First-principles data

When Cs3FeS3 (Cmce, orthorhombic) is calculated with r2SCAN+rVV10 shifted to the HSE06 gap, the direct absorption onset at α = 1 μm⁻¹ is 2.87 eV, the theoretical offset of the absorption onset above the band gap is 0.05 eV, the direct absorption onset at α = 10 μm⁻¹ is 3.21 eV, the direct-transition absorption coefficient α(589 nm) is 0.00 per μm and the ideal solar cell efficiency for a 0.5 μm thick absorber with direct absorption only is 6.2 %.